Computed values

## HfZrO4 in P-1, Hf vacancy
r2SCAN with HSE06 band edges results
remark: further charges may be stable
PL FWHM (300 K, electron capture, initial charge -3): 0.73 eV

## (110)-oriented BaGa2O8Si2 surface in No. 15, terminated by O over Si, from the bulk band edges
HSE06 hybrid DFT results
valence band maximum below the vacuum level: 8.6 eV

## bilayer ruthenate Ca3O7Ru2
r2SCAN meta-GGA results
magnetic moment: 0.3 μB per atom

## NaO4PZn in No. 14, Na-site vacancy (V_{Na})
r2SCAN with HSE06 band edges results
remark: further charges may be stable
no. of unpaired e⁻ (charge 0): 1
no. of unpaired e⁻ (charge -1): 0.00

## K-phase NO2SiY in No. 15, O-site vacancy (V_{O}), site 8f at 0.14 0.15 0.2
r2SCAN with HSE06 band edges results
remark: further charges may be stable; By its imaginary polar vibration the perfect crystal would distort at 0 K, and these numbers are for the undistorted form
E_ZPL (electron capture, initial charge +1): 2.96 eV
lattice reorganization energy λ (e⁻ capture, initial q = +1): 1.51 eV
average phonon energy ⟨ħω⟩ for electron trapping at a defect of charge +1: 63 meV
classical activation energy for non-radiative electron capture by a centre of charge +1: 0.35 eV
emission maximum assuming radiative electron capture by a center of charge +1: 1.45 eV
PL FWHM (300 K, electron capture, initial charge +1): 0.79 eV

## α-BeCl2, H at an interstitial site (H_{i}), in the growth that favours it most
r2SCAN+rVV10 with HSE06 band edges results
remark: further charges may be stable
ΔEf(q = +1) with the Fermi energy at the VBM: -0.60 eV
ΔEf(q = 0) with the Fermi energy at the VBM: 3.14 eV
ΔEf(q = -1) with the Fermi energy at the VBM: 6.78 eV

## NaPb3 in Pm-3m, (111) surface, ending in NaPb3 over NaPb3
r2SCAN meta-GGA results
average surface stress (fxx + fyy)/2 (positive in tension): 0.1 N/m

## AgBi3Te5 in C2/m, Bi vacancy, site 4i at 0.03 0 0.29, in the growth that favours it most
r2SCAN+rVV10 with HSE06 band edges results
remark: further charges may be stable
formation energy ΔEf with the Fermi level at the center of the bandgap: 0.20 eV